DFT results

isolated Ir adatom on Ru(0001) under 1.5% biaxial compressive strain; r2SCAN+rVV10; nearest Ru neighbor distance in the transition-state geometry of the most favorable hop: 2.38 Å; zTS − z_top(clean) for the lowest-barrier hop: 1.93 Å; Bader charge at the transition state of the lowest-barrier hop: -0.32 e; unsigned Hirshfeld spin moment of the adatom in the transition state for the easiest hop: 0.91 μB